Compound, Space group, Functional, Result
α-VBiPbO₅, -, r2SCAN, effective mass of holes at 10° to the ac-plane normal 1.5 m0; m_h* along a 2.4 m0; hole effective mass at 11° from the normal to the ab plane 3.9 m0
OsRb₂Br₅Cl, I4mm, r²SCAN+rVV10, E_hull 0.0 meV per atom; cohesive energy 3.27 eV per atom; calculated density 4.84 g/cc; formation energy with SOC -1.152 eV per atom
barium bismuth osmium oxide BaBiOsO₆, P312, r2SCAN, DOS at E_F with SOC 0.43 per eV per atom
In-Ga-Bi compound InGaBi, P2₁/m, r²SCAN+rVV10, lightness in the CIE L*a*b* color space 92; CIE a* 0.00; CIE b* -1; chroma C* 1
ordered Hf₁.₅Ti₁.₅In, Immm, r2SCAN, product of resistivity and electron mean free path along the least favourable axis 33.6 ×10⁻¹⁶ Ω m²
Mg-Pd-Pt compound MgPd₄Pt, Cmmm, r2SCAN, reflectivity (450 nm) 63 %; reflectivity (550 nm) 66 %; reflectivity (633 nm) 69 %; reflectivity (650 nm) 70 %
Y2TiPt3Ge4, P-4m2, r2SCAN, volume 19 A^3/atom
potassium sodium zinc sulfide KNaZnS₂, C2/c, r²SCAN+rVV10, nearest-neighbour bond length d(Zn–S) 2.33 angstrom; nearest-neighbour bond length d(Na–S) 2.67 angstrom; nearest-neighbour bond length d(K–S) 3.14 angstrom
Rb6NpO6, R-3, r2SCAN, μ_Np 1.06 Bohr magnetons; μ_O -0.05 Bohr magnetons
lanthanum plutonium oxide LaPuO₅, C2/c, r²SCAN+U, E_hull 98 meV per atom; calculated density 6.53 g/cc
SrCs₂Br₂Cl₂, I4/mmm, r²SCAN+rVV10, mean Bader effective charge Q_B of Cs 0.87 e; mean Bader effective charge Q_B of Sr 1.59 e; mean Bader effective charge Q_B of Br -0.83 e; mean Bader effective charge Q_B of Cl -0.83 e
Sc-Co-Pd compound Sc₄CoPd₃, P4/mmm, r2SCAN, log-log slope of magnetic moment versus volume 1.35; bulk modulus (K) 115 GPa
thallium gallium thorium telluride Tl₃GaTh₂Te₆, C2/m, r²SCAN+rVV10, formation energy per atom -0.8 eV per atom
AmCsPS₄, P2₁/m, r²SCAN+rVV10, N_V (300 K) 3.5e+20 per cm³; spacing between the uppermost valence band and the next one of like spin 0.01 eV; absolute energy difference between the majority- and minority-spin VBMs 2.35 eV
francium gold oxide Fr₂AuO₂, I4/mmm, r²SCAN+rVV10, number of 5d electrons per gold atom in filled states 9.1; E_F-referenced center of mass of the occupied Au 5d partial DOS -3.94 eV; number of 2p electrons per oxygen atom in filled states 5.0; E_F-referenced center of mass of the occupied O 2p partial DOS -2.60 eV
Ru-Pt compound Ru₃Pt₂, C2/m, r2SCAN, ε_1 at 633 nm -30; Im(ε) at 633 nm 44